Compound	Space group	Functional	Remark	Bulk modulus [GPa]
monoclinic Ba4AsBrCl4	Cm	PET-OMat-S (machine-learned potential)	-	19
orthorhombic GaAl2As3	Cmc21	PET-MAD-S 1.6 (machine-learned potential)	-	68
hexagonal KTaSe2	P-6m2	PET-OMat-S+D3(BJ) (machine-learned potential)	-	71
monoclinic Cu2Ga2Se3S	C2	PBEsol	-	75
AgBO2	Cc	PBEsol	-	26
cubic Hf4Ir4Bi3Sb	P-43m	PBEsol	-	154
trigonal Zn2Ga2S5	P-3m1	rVV10	-	48
Rh6ZnGaSn4	P6/mmm	HSE06	-	147
BaAu2Si2	I4/mmm	HSE06	-	86
cubic V6PtCd	Pm-3	MACE-MPA-0 (machine-learned potential)	-	154
monoclinic GaScAl2N4	Cm	MACE-MPA-0 (machine-learned potential)	-	218
orthorhombic Al5AsSb4	Imm2	PBEsol	-	57
orthorhombic PdPtAu2Cu2In2	C222	PET-MAD-S 1.6 (machine-learned potential)	-	128
orthorhombic Au2NaAg5	Cmmm	PBEsol	-	105
trigonal CsKAsF6	P3m1	r2SCAN	-	13
cubic Mg7Ga	Fm-3m	PBEsol	-	39
orthorhombic Ta2MoWN4	Amm2	HSE06	-	386
HfTi2N2	Immm	PBEsol	-	214
Ti2MoPd	P4/mmm	MACE-MPA-0 (machine-learned potential)	-	154
tetragonal Ta5Pd2	I4/mmm	PBEsol	-	216
orthorhombic V2Al3Zn3	C222	HSE03	doubtful	105
tetragonal Cu2GaIn3	P-4m2	HSE06	-	66
tetragonal CdHg2Zn2Se5	I-4m2	LDA	-	62
tetragonal IrCuIn4	P4/mmm	PET-OMAD-S (machine-learned potential)	-	88